DFT results

compound; symmetry; functional; result
Sr2Rh3As4; P4mm; DFT-r2SCAN; "unscreened Drude plasma frequency ħω_p 3.17 eV; smallest principal Drude plasma energy ħω_p 0.89 eV; lowest plasmon excitation energy 14.29 eV; localised surface plasmon Q factor (−ε_1/ε_2) for 633 nm light 0.14; fraction of incident sunlight absorbed by an opaque specimen 47 %; VLT (10 nm film) 33 %"
Sc-Ir-Zn compound Sc6IrZn5; Cmmm; DFT-r2SCAN; "unscreened Drude plasma frequency ħω_p 3.42 eV; smallest principal Drude plasma energy ħω_p 3.06 eV; lowest plasmon excitation energy 13.64 eV; fraction of incident sunlight absorbed by an opaque specimen 47 %; VLT (10 nm film) 30 %; spectral extent of optical hyperbolicity 0.00 eV"
Zr4NiN2; Cmcm; DFT-r2SCAN; "unscreened Drude plasma frequency ħω_p 3.23 eV; smallest principal Drude plasma energy ħω_p 2.25 eV; lowest plasmon excitation energy 16.51 eV; fraction of incident sunlight absorbed by an opaque specimen 47 %; VLT (10 nm film) 30 %; spectral extent of optical hyperbolicity 0.00 eV"
Ba4CaCu3O9; Pm-3n; DFT-r2SCAN; "unscreened Drude plasma frequency ħω_p 2.36 eV; lowest plasmon excitation energy 1.40 eV; photon-energy span of the clear window above the plasmon 0.00 eV; fraction of incident sunlight absorbed by an opaque specimen 76 %; VLT (10 nm film) 86 %; average interband dielectric loss factor ε″ over the 800–2500 nm band 3.2"
Sc-Ag-In compound ScAgIn; P-62m; DFT-r2SCAN; "unscreened Drude plasma frequency ħω_p 2.85 eV; smallest principal Drude plasma energy ħω_p 1.52 eV; lowest plasmon excitation energy 11.61 eV; localised surface plasmon Q factor (−ε_1/ε_2) for 633 nm light 0.18; fraction of incident sunlight absorbed by an opaque specimen 43 %; VLT (10 nm film) 28 %"
Cu2Se; C2/m; r2SCAN+rVV10; "unscreened Drude plasma frequency ħω_p 2.27 eV; smallest principal Drude plasma energy ħω_p 1.53 eV; lowest plasmon excitation energy 16.76 eV; fraction of incident sunlight absorbed by an opaque specimen 61 %; VLT (10 nm film) 36 %; spectral extent of optical hyperbolicity 0.10 eV"
palladium platinum boride (PdPt3B2); Pm; DFT-r2SCAN; "unscreened Drude plasma frequency ħω_p 5.60 eV; smallest principal Drude plasma energy ħω_p 4.59 eV; lowest plasmon excitation energy 21.92 eV; fraction of incident sunlight absorbed by an opaque specimen 47 %; VLT (10 nm film) 26 %; spectral extent of optical hyperbolicity 0.00 eV"
Ba-Mg-In-Sn compound Ba2MgIn4Sn3; P-4m2; DFT-r2SCAN; "unscreened Drude plasma frequency ħω_p 4.04 eV; smallest principal Drude plasma energy ħω_p 1.23 eV; lowest plasmon excitation energy 10.75 eV; localised surface plasmon Q factor (−ε_1/ε_2) for 633 nm light 0.12; fraction of incident sunlight absorbed by an opaque specimen 38 %; VLT (10 nm film) 20 %"
lanthanum tin silicide (LaSnSi); Cmcm; DFT-r2SCAN; "unscreened Drude plasma frequency ħω_p 4.06 eV; smallest principal Drude plasma energy ħω_p 1.70 eV; lowest plasmon excitation energy 13.15 eV; localised surface plasmon Q factor (−ε_1/ε_2) for 633 nm light 0.10; fraction of incident sunlight absorbed by an opaque specimen 45 %; VLT (10 nm film) 29 %"
iridium palladium boride (IrPd3B2); Pm; DFT-r2SCAN; "unscreened Drude plasma frequency ħω_p 4.83 eV; smallest principal Drude plasma energy ħω_p 3.59 eV; lowest plasmon excitation energy 16.69 eV; fraction of incident sunlight absorbed by an opaque specimen 45 %; VLT (10 nm film) 28 %; spectral extent of optical hyperbolicity 0.00 eV"
Ca-Mg-Pd compound CaMg11Pd; C2/m; DFT-r2SCAN; "unscreened Drude plasma frequency ħω_p 5.17 eV; smallest principal Drude plasma energy ħω_p 5.01 eV; lowest plasmon excitation energy 10.86 eV; localised surface plasmon Q factor (−ε_1/ε_2) for 633 nm light 1.4; fraction of incident sunlight absorbed by an opaque specimen 19 %; VLT (10 nm film) 27 %"
W-Ru-Rh-Pt compound WRuRhPt; Pmmm; DFT-r2SCAN; "unscreened Drude plasma frequency ħω_p 5.36 eV; smallest principal Drude plasma energy ħω_p 5.17 eV; localised surface plasmon Q factor (−ε_1/ε_2) for 633 nm light 0.01; fraction of incident sunlight absorbed by an opaque specimen 32 %; VLT (10 nm film) 8 %; spectral extent of optical hyperbolicity 0.00 eV"
Ti-Fe-Pt compound TiFe2Pt3; Pmmm; DFT-r2SCAN; "unscreened Drude plasma frequency ħω_p 5.14 eV; smallest principal Drude plasma energy ħω_p 3.75 eV; lowest plasmon excitation energy 22.88 eV; fraction of incident sunlight absorbed by an opaque specimen 39 %; VLT (10 nm film) 14 %; spectral extent of optical hyperbolicity 0.00 eV"
Ca-Cu-Zn compound CaCu2Zn10; Fmmm; DFT-r2SCAN; "unscreened Drude plasma frequency ħω_p 5.99 eV; smallest principal Drude plasma energy ħω_p 5.64 eV; lowest plasmon excitation energy 11.92 eV; localised surface plasmon Q factor (−ε_1/ε_2) for 633 nm light 0.75; fraction of incident sunlight absorbed by an opaque specimen 24 %; VLT (10 nm film) 19 %"
Ti-W-Ir compound Ti3WIr2; P4/mmm; DFT-r2SCAN; "unscreened Drude plasma frequency ħω_p 3.85 eV; smallest principal Drude plasma energy ħω_p 2.80 eV; lowest plasmon excitation energy 13.52 eV; localised surface plasmon Q factor (−ε_1/ε_2) for 633 nm light 0.12; fraction of incident sunlight absorbed by an opaque specimen 39 %; VLT (10 nm film) 18 %"
Rh2InSn2; Pmmn; DFT-r2SCAN; "unscreened Drude plasma frequency ħω_p 4.23 eV; smallest principal Drude plasma energy ħω_p 3.37 eV; lowest plasmon excitation energy 13.52 eV; fraction of incident sunlight absorbed by an opaque specimen 43 %; VLT (10 nm film) 26 %; spectral extent of optical hyperbolicity 0.00 eV"